Computed values

compound; symmetry; system; functional; remark; result
AgAsBiI(11-20); R3m, no. 160; 10.4-Å-thick slab; PBE+D3(BJ); doubtful: the cells may differ in a second way, such as a distortion that only some of them made, so their differences needn't come from the stated change; electron affinity χ 4.3 eV
Hg6Se5Te; P3m1, no. 156; neutral Hg monovacancy (site 5 of 6), simulation box of 36 atoms; r2SCAN; -; "average nearest-neighbor outward relaxation at the defect site -0.170 angstrom; max. displacement of host atoms 0.258 angstrom"
La4N2S3; Pnnm; (100) surface, 13.6 Å film; LDA; doubtful: the cells may differ in a second way, such as a distortion that only some of them made, so their differences needn't come from the stated change; electron affinity χ 2.8 eV
MnP-type platinum monogermanide(100); Pnma, no. 62; 8.7-Å-thick slab; PBE; -; "average nearest-neighbor distance 2.502 angstrom; separation of the film's two opposite outermost atomic planes 7.883 angstrom; minimum nearest-neighbour distance 2.468 angstrom"
Rh2Th(10-10); P63/mmc, no. 194; 4.0-Å-thick slab; PBEsol; -; electronic density of states near the Fermi level (within about 0.2 eV) 1.000 states/eV per atom
AgAl(11-20); R-3m, no. 166; 10.4-Å-thick slab; LDA; -; electronic density of states near the Fermi level (within about 0.2 eV) 0.389 states/eV per atom
PdPt4; C2/m, no. 12; -; PET-MAD-S 1.6 (machine-learned potential); without LO-TO splitting; highest phonon wavenumber at q = 0 (without LO–TO splitting) 183 cm⁻¹
HfTiS4; -; neutral Hf-on-Ti antisite in a sheet, 36-atom cell; HSE06; -; "calculated maximum bandgap in the neighbourhood of the Fermi energy 1.334 eV; calculated HOMO-LUMO energy gap ΔE_HL 1.334 eV"
CoCu; P63/mmc, no. 194; -; PBEsol; -; formation energy 0.2 eV per atom
HfMoSi(001); Pnma, no. 62; 4.1-Å-thick slab; PBEsol; -; electronic density of states near the Fermi level (within about 0.2 eV) 0.884 states/eV per atom
CFe4SnTi2; P4/mmm, no. 123; -; r2SCAN; -; electronic density of states near the Fermi level (within about 0.4 eV) 0.279 states/eV per atom
L12 MnPt3; Pm-3m; (111) surface, 6.7 Å film; r2SCAN; -; vacuum work function 5.2 eV
Cu3Se2; Cm, no. 8; neutral Cu-on-Se antisite, 30-atom supercell, Cu-rich conditions; PET-MAD-S 1.6 (machine-learned potential); -; defect formation energy 1.7 eV
InAlNSb; R3m; (11-20) surface, 7.7 Å film; PBE; -; specific surface energy 0.3 J m-2
S3SeSn2; R-3m, no. 166; Sb dopant on a Sn site (next to 6 S), 25% Sb doping; r2SCAN; -; "lattice constant a 7.512 angstrom; c 18.21 angstrom; average nearest-neighbor distance at the 6-coordinate dopant site 2.645 angstrom; change in average atomic volume 0.613 %"
C3Ta2V(010); Immm, no. 71; 4.4-Å-thick slab; PBEsol; -; specific surface energy 1.9 J m-2
SiSn; R3m; Bi substituting for Sn (next to 4 Sn), 1 in 16; r2SCAN; doubtful: it includes the strain energy of another functional's geometry; substitution energy 0.7 eV
orthorhombic tridymite (silica); C2221, no. 20; (110) face, 4.3-Å-thick slab; PBEsol; -; "average nearest-neighbor distance 1.632 angstrom; separation of the film's two opposite outermost atomic planes 2.264 angstrom; minimum nearest-neighbour distance 1.613 angstrom"
BaHfO6PbSn; I-4, no. 82; -; optB86b-vdW; doubtful; hole effective mass (harmonic mean over directions) 2.215 m₀
silver chloride; -; (001)-oriented slab, about 11 Å thick, with sodium in place of the outermost silver; SCAN; -; calculated bandgap energy 2.3 eV
Cd4HgTe5; I-4; -; Stillinger-Weber (force field); -; bulk modulus B_0 43 GPa
AlGaO3; R-3, no. 148; Co dopant on a Ga site, 1-in-8 replacement; PBEsol; -; "lattice constant a 4.884 angstrom; c 13.26 angstrom; average nearest-neighbor distance at the 6-coordinate dopant site 2.020 angstrom; change in average atomic volume 0.086 %"
iron aluminate spinel; -; -; HSE03; -; largest atomic spin magnetic moment 3.290 Bohr magnetons
GeIn2Te4; -; neutral Te-on-In antisite in a sheet, simulation box of 28 atoms; r2SCAN; -; electronic density of states near the Fermi level (within about 0.4 eV) 0.251 states/eV per atom